Simulation summary

At the rev-vdW-DF2//r2SCAN+rVV10 level, SiF<sub>4</sub> on pristine cubic (bixbyite) In<sub>2</sub>O<sub>3</sub>(111) (coverage 0.56 per nm², intact) (remark: not checked against measurements; at best metastable, as a reacted form is lower in r2SCAN+rVV10) shows an adsorption energy E<sub>ads</sub> (negative = exothermic) of -1.04 eV. According to PBEsol on HSE06 geometries, the Ca<sub>Hf</sub>-Si<sub>Hf</sub> complex in monoclinic HfO<sub>2</sub> (charge -1, spin 1/2, about C1 symmetry, nucleus: Hf with 7 O at 1.99 to 2.27 Å, 2.24 Å from the atom with the most spin) (remark: this charge is never the stable one) has a net unpaired spin inside the atomic Voronoi polyhedron of -0.010 electrons.